{"formula": "Au8 Ba3 Pt1", "sg": "R-3m", "xc": "DFT (PBEsol)", "V/N [Å³ per atom]": 22.0}
{"formula": "Ge2 Ni1 Sn1 Sr1", "sg": "I4mm", "xc": "PET-OMat-S (machine-learned potential)", "V/N [Å³ per atom]": 21.4}